Simulation summary

At the ωB97M-V//ωB97X-D3(BJ) level, the gas-phase ion-pair formation e⁻ + GeMe3(SMe) → GeMe3⁺ + SMe⁻ + e⁻ (remark: not checked against measurements) shows an E$_{th}$ (thermochemical, 0 K) of 7.81 eV.
According to r2SCAN+rVV10, AlCl3 adsorbed on hydroxylated bixbyite In2O3(111), with 3.4 bridging OH per nm² (coverage 0.56 per nm², intact) (remark: not checked against measurements; counts from the monomer, though the vapour can be largely dimers; at best metastable, as a reacted form is lower in r2SCAN+rVV10) has an E$_{ads}$ (negative for stable adsorption) of -3.27 eV.
At the r2SCAN on r2SCAN+rVV10 geometries level, a free-standing (100) film of 6 cation layers cut from brookite (Pbca) TiO2 (indexed on a 9.2 × 5.4 × 5.1 Å cell, with 4 H2O taken up on each face per 28 Å² cell) (remark: not checked against measurements; these methods wrongly put other TiO2 phases below rutile) shows a relative energy (bulk P42/mnm rutile plus free H$_{2}$O at 0 K taken as zero) of -303.0 meV per cation and an E$_{rel}$ of the parent bulk (ref. bulk rutile, P42/mnm) of -28.7 meV per cation.
At the one-shot HSE06 on r2SCAN+rVV10 orbitals and geometries level, a free-standing (-101) film of 8 cation layers cut from monoclinic (P21/c) HfO2 (at -1.5% biaxial strain, bare) (remark: not checked against measurements; the k-mesh can miss a band edge) shows a mean IE of the two faces of 7.41 eV, an average electron affinity (EA) of the top and bottom surfaces of 1.88 eV and a calculated band gap (counting any surface states) of 5.53 eV.